Task: estimate the DFT-HSE06 result for a Li_Zn center in AgGaTe3Zn (space group Cm).
Answer: transition level above valence band (0/-1) 0.03 eV and transition level below conduction band (0/-1) 0.94 eV

Q: What does r2SCAN with HSE06 band edges give for a Vac_La center in Cu3La3Sb4 (space group I-43d)?
A: The transition level above valence band (0/-1) is 0.05 eV, the transition level below conduction band (0/-1) is 0.48 eV, the transition level above valence band (-1/-2) is 0.17 eV, the transition level below conduction band (-1/-2) is 0.37 eV, the transition level above valence band (-2/-3) is 0.24 eV and the transition level below conduction band (-2/-3) is 0.29 eV.

Task: estimate the DD-RSH-CAM result for a H_i center in ordered In0.5Al0.5N (space group I-42d).
Answer: transition level above valence band (+1/0) 2.88 eV and transition level below conduction band (+1/0) 0.03 eV

Q: What does DFT-r2SCAN give for a nearest-neighbor Vac_Ga–Vac_N pair in α-gallium nitride?
A: The transition level above valence band (+1/0) is 0.75 eV, the transition level above valence band (0/-1) is 0.80 eV and the transition level above valence band (-1/-2) is 1.34 eV.